PET-MAD-S 1.6 (machine-learned potential) gives Y2Sc2BiSe3 (space group Cmmm, No. 65) a lowest optical phonon at the zone centre (negative if imaginary) of 48.05 cm⁻¹.

WC predicts that Sn2C3 (space group R3m, No. 160) (2 GPa) has a volume of 14.0 Å³/atom.

TM predicts that W3Pt (space group Pm-3n, No. 223) (ε_biax = +1% in the (001) plane) has a density of states within about 0.2 eV of the Fermi level of 0.908 states/eV per atom, an energy relative to the unstrained cell of 6.615 meV/atom and a mean in-plane stress, positive in tension of 6.697 GPa.

r2SCAN predicts that Ti5Zr (space group Amm2, No. 38) (constrained to the Ti5Nb lattice) has a mean distance to the nearest neighbour of 2.806 Å and a mean distance from the Zr site to its 14 nearest neighbours of 3.068 Å.

mTASK predicts that Ba4Ga6O12S (space group I-43m, No. 217) has an onset of strong absorption (10 per μm) of 6.503 eV, a reflectance at 589 nm of 5.403 %, a refractive index at 589 nm of 1.606, an extinction coefficient at 589 nm of 0.000, a refractive index at 193 nm of 1.941 and an extinction coefficient at 193 nm of 0.142.

PBEsol gives MgCu2In2S5 (space group P1, No. 1) an energy of formation of -0.67 eV/atom.

HSE06 gives Ta3Hf3GeSi2 (space group P-62m) (remark: doubtful: it includes the strain energy of another functional's geometry) an energy of formation of -0.49 eV/atom.

rVV10 predicts that UO2Br (space group Cmcm, No. 63) (ε = +2.4% along [100], all other strain components zero) has a net moment of 0.25 μB/atom.

LDA gives γ-ZrH (space group P42/mmc) (remark: doubtful) a mean Fermi velocity of 3.207 10⁵ m/s.

HSE06 gives RhGa2Al6 (space group P-62m, No. 189) a volume of 16.4 Å³/atom.

HSE06 predicts that CdPb2O2Cl2 (space group C2/m, No. 12) has a calculated band gap of 3.35 eV.

r²SCAN+rVV10 gives ordered TiSe1.2Te0.8 (space group P-3m1, No. 164) an energy of formation of -1.11 eV/atom.